formula & symmetry & theory & result \\
\hline
zinc-blende beryllium telluride & - & HSE06 hybrid DFT & cell volume per atom 22.4 Å³ per atom \\
PtBe & P4/mmm & phonons alone in PBEsol, at 300 K & electron λ$_{mfp}$(300 K) 29.3 nm \\